Formula & Symmetry & System & Functional & Remark & Result \\
\hline
HgMg₂Te₃ & Cc, no. 9 & - & HSEsol & - & volume 33.3 Å³/atom \\
Pd₆TiLi & P4/mmm, no. 123 & - & r2SCAN & - & magnetic moment 0.00 μB/atom \\
VSiO3 & R-3 & - & r²SCAN+U & - & volume 9.2 Å³/atom \\
IrCa₂O₃ & Immm, no. 71 & - & r2SCAN & the magnetic order is undecided & largest atomic moment 0.29 μB; magnetisation 0.08 T; size of the spin polarisation at Fermi level 23 %; lead of parallel spins over the best other order 0.0 meV per magnetic atom \\
ZnCu₂SiSe₃S & Cm, no. 8 & - & HSE06 & - & calculated least direct gap 1.78 eV \\
AgPdHf₄ & P4/mmm, no. 123 & - & r2SCAN & - & logarithmic mean energy of the phonons that couple in r2SCAN 9.6 meV; London penetration depth without defects in r2SCAN 67 nm; coherence length without defects in r2SCAN 326 nm; spread of the superconducting gap over the Fermi surface in r2SCAN 152 %; product of λ and the phonons' mean square energy in r2SCAN 73 meV² \\
Ge₃SbTe₆ & P2₁/m, no. 11 & (4 0 3̄) surface & r²SCAN+rVV10 & - & surface energy 0.30 J/m2 \\
Tb2Rh6Si & Fm-3m & (331) surface & r2SCAN & - & surface energy 2.06 J/m2 \\
SrBi2Ta2O9 & I4/mmm & gap: HSE06, wavelength: 1550, height: 310 & MPB, on r²SCAN with the gap of HSE06 & - & least pitch of two waveguides at 1550 nm 1944 nm \\
Al₃Sc₇ & Cmmm, no. 65 & - & r2SCAN & - & density 3.07 g/cm³; energy above competing phases 67 meV/atom; cohesive energy 4.17 eV/atom; states at Fermi level 0.74 per eV per atom \\
PdCa₄O₆ & R3̄c, no. 167 & (123̄2) surface & r2SCAN & - & surface energy 1.30 J/m2 \\
GaY₃O₆ & Cmc2₁, no. 36 & - & HSE06 & - & electronic permittivity 3.65; lowest optical vibration at Γ 94 cm⁻¹; highest vibration at Γ, with the longitudinal shift 699 cm⁻¹ \\